Calculated properties

Within r2SCAN+rVV10, Cs4B9Se9 (P-1, triclinic) is found to have a shortest B–B distance of 1.76 Å, a nearest-neighbour bond length d(B–Se) of 1.90 Å and a nearest-neighbour bond length d(Cs–Se) of 3.53 Å.